We ran ωB97X-D3(BJ) (ωB97X-V for some structures) on a ligand-exchange intermediate for MoOF4(g) + Al(CH3)3(g) → MoO(CH3)F3(g) + Al(CH3)2F(g) (2S+1 = 1, both reactant-side and product-side bonds present) and found that its entropy relative to the separated reactants at 298 K and 1 bar is -170.9 J/(mol K).
When the reactant complex of the gas-phase reaction CoCp(CO) + B(OH)(OSiH3)2 → CoH(OB(OSiH3)2)Cp(CO) (triplet; second reactant: a molecular model of boron's hydroxyl; surface modeled: silica) is calculated with ωB97X-D3(BJ), the entropy relative to the separated reactants at 298 K and 1 bar is -186.1 J/(mol K), the Co···Si separation in the additional bonding contact between the reactants is 2.91 angstrom, the Co-Si Mayer bond order (extra bond between the reactants) is 0.17, the Co···H separation in the additional bonding contact between the reactants is 1.90 angstrom, the Co-H Mayer bond order (extra bond between the reactants) is 0.17 and the sum of Hirshfeld atomic charges Σq over the fragment from reactant 1 is -0.09 e.